| compound | space group | theory | result |
|---|---|---|---|
| La3Ru2Ag | P4/mmm | r2SCAN | resistivity times mean free path along worst axis 28.0 ×10⁻¹⁶ Ω m² |
| GeTe3 | Pmm2, No. 25 | r2SCAN+rVV10 | resistivity times mean free path along worst axis 14.5 ×10⁻¹⁶ Ω m² |
| CoCrIrV | Pmmm, No. 47 | r2SCAN | resistivity times mean free path along worst axis 22.4 ×10⁻¹⁶ Ω m² |
| Ag2O8Rh3 | C2/m, No. 12 | r2SCAN | resistivity times mean free path along worst axis 50.3 ×10⁻¹⁶ Ω m²; spin polarisation of current -80 % |
| NZr2 | I41/amd, No. 141 | r2SCAN | resistivity times mean free path along worst axis 22.6 ×10⁻¹⁶ Ω m² |
| AlGa6Zn8 | R-3, No. 148 | r2SCAN | resistivity times mean free path along worst axis 13.7 ×10⁻¹⁶ Ω m² |
| Ca3Au2Al3 | Pnma | r2SCAN | resistivity times mean free path along worst axis 27.4 ×10⁻¹⁶ Ω m² |
| CoIr5Mo2 | Amm2, No. 38 | r2SCAN | resistivity times mean free path along worst axis 20.0 ×10⁻¹⁶ Ω m² |
| Au2Pd2Ti | C2/m, No. 12 | r2SCAN | resistivity times mean free path along worst axis 16.5 ×10⁻¹⁶ Ω m² |
| CaZn9Zr2 | R-3m, No. 166 | r2SCAN | resistivity times mean free path along worst axis 16.7 ×10⁻¹⁶ Ω m²; spin polarisation of current -13 % |
| MnNbTa2 | P4/mmm, No. 123 | r2SCAN | resistivity times mean free path along worst axis 11.3 ×10⁻¹⁶ Ω m² |
| LiTi3S6 | P-3m1 | r2SCAN+rVV10 | resistivity times mean free path along worst axis 512 ×10⁻¹⁶ Ω m² |